Simulation summary

[r²SCAN+rVV10] ferroelectric Pca2_1 Hf0.5Zr0.5O2(001) film sandwiched between Ti-terminated TiN(111) electrodes under short-circuit conditions, 8 cation planes thick, ordered alloy, rock-salt TiN strained to fit the film, abrupt single-domain model, polarization counted from cubic fluorite, with 1 O removed for each outermost cation at its top interface, at the bottom electrode (remark: this method missed its lab check; a band edge is near the Fermi level in r2SCAN+rVV10, so carriers may spill into the film; electrons in the film probably pin an interface's barrier; includes any change in the interface's bonding): electron barrier with polarization pointing away from the electrode minus that with it pointing toward the electrode = 0.42 eV